DFT results

We ran r²SCAN on ScTa5 (space group #8) (at 1 GPa) and found that its density of states within about 0.2 eV of the Fermi level is 0.949 states/eV per atom.
We ran MACE-MPA-0 (machine-learned potential) on Hg3Zn5S5Se3 (space group P3m1) (+0.5% biaxial strain in the (0001) plane) and found that its energy relative to the unstrained cell is 0.343 meV/atom and its mean in-plane stress, positive in tension is 0.457 GPa.
When Sn6Se5S (space group P-62m) is calculated with MACE-MPA-0 (machine-learned potential), the lowest optical phonon at the zone centre (negative if imaginary) is -69.92 cm⁻¹.
When Zr3N (space group P6322) (on the lattice of Zr3O) is calculated with HSE06, the theoretical band gap is 0.00 eV.
When K2PbCl4 (space group #12) (+0.8% biaxial strain in the (001) plane) is calculated with HSE06, the lattice constant a is 14.62 Å, the lattice constant b is 4.220 Å, the lattice constant c is 8.808 Å, the density is 3.099 g/cm³, the mean distance to the nearest neighbour is 2.986 Å and the shortest distance from Cl to its first shell of neighbours is 2.838 Å.
We ran TASK on C8H10N2 (space group #14) (remark: doubtful) and found that its mean electron effective mass is 1.85 electron masses.
We ran PBEsol on LiCa2RuO6 (space group #87) (+0.8% uniaxial strain along [110]) and found that its volume is 10.9 Å³ per atom.
We ran PET-MAD-S 1.6 (machine-learned potential) on IrGa2 (space group #225) and found that its bulk modulus is 140 GPa.
When WCo4Rh4 (space group #8) (+2% biaxial strain in the (100) plane, other dimensions held) is calculated with HSE06, the density of states within about 0.2 eV of the Fermi level is 0.442 states/eV per atom, the spin polarisation near the Fermi level is -33.32 % and the largest spin moment on one atom is 2.275 μB.
When MnAl (space group #221) is calculated with LDA, the net magnetic moment is 0.95 μB per atom.
When Ni3RhPt2 (space group P3m1) is calculated with HSE06, the net magnetic moment is 0.79 μB per atom.
When Al2In4N3As3 (space group #38) is calculated with BEEF-vdW, the volume is 21.1 Å³ per atom.
When CaLaCuS3 (space group #63) is calculated with MACE-MPA-0 (machine-learned potential), the formation energy is -1.66 eV per atom.
When Zr2CoPd3Ge3 (space group #38) is calculated with SOGGA, the density of states within about 0.2 eV of the Fermi level is 0.642 states/eV per atom.
We ran PBEsol on Mn2Co5Pt (space group #99) (+3% biaxial strain in the (110) plane, other dimensions held) and found that its net magnetic moment is 1.97 μB per atom.
When IrCuAl2 (space group #67) (-2.4% uniaxial strain along [010], other dimensions held) is calculated with PBEsol, the density of states within about 0.2 eV of the Fermi level is 0.086 states/eV per atom, the energy relative to the unstrained cell is 8.771 meV/atom and the uniaxial stress, positive in tension is -9.055 GPa.
We ran LDA on Ni5S5O3 (space group #8) and found that its density of states within about 0.4 eV of the Fermi level is 0.656 states/eV per atom.
When LaAgAuGa2 (space group #129) is calculated with PBEsol, the volume is 20.4 Å³ per atom.
When BaPb3 (space group R-3m) is calculated with PBEsol, the volume is 32.7 Å³ per atom.
When HfPtIn5 (space group #123) is calculated with vdW-DF-C09, the formation energy is -0.16 eV per atom.
We ran HISS+SOC on Nb16CuPt (space group #65) (+2.4% biaxial strain in the (010) plane) and found that its theoretical band gap is 0.00 eV.
We ran rVV10 on C28H26Sn2 (space group P-1) and found that its volume is 10.3 Å³ per atom.
We ran rev-vdW-DF2 on GeTiS2Te2 (space group #164) and found that its formation energy is -0.50 eV per atom.
When Ag4Cl2IBr (space group Aem2) is calculated with GFN1-xTB (tight binding) (remark: doubtful), the hole mass (harmonic mean over directions) is 1.160 m_e.